| formula | system | functional | remark | result |
|---|---|---|---|---|
| V_O with added H near the a-SiO2/a-InGaZnO4 interface (model 2) | distance from interface 1 into the amorphous InGaZnO4: 6.6 Å | HISS | one site in one model; one charge is only metastable; the glass itself may hold the carrier; the passivant doesn't stay bonded at the defect; the defect moves or rebonds away from this site; an unsure charge correction; its depth differs with its charge; the same calculation in HSE06 missed its lab check | (+3/+1) charge transition level above the VBM of amorphous InGaZnO4 4.16 eV |
| Zn_Hf point defect close to the interface of amorphous HfO2 on amorphous InGaZnO4 | distance to interface 2 = 5.5 Å, in a-HfO2, O coordination number 7 | TASK | one site in one model; a metastable level in HSE06; involves a charge at which the stack's own anions bond to each other; the same calculation in HSE06 missed its lab check | (0/-1) charge transition level above the VBM of amorphous InGaZnO4 0.85 eV |
| N_O point defect close to the interface of amorphous Al2O3 on amorphous InGaZnO4 | distance to interface 2 = 2.7 Å, in a-InGaZnO4, nearest neighbors 1 × Ga, 2 × In, 1 × Zn | TASK | one site in one model; a metastable level in HSE06; the glass itself may hold the carrier; includes a wider rearrangement of the stack; the same calculation in HSE06 missed its lab check | (0/-1) charge transition level above the VBM of amorphous InGaZnO4 0.61 eV |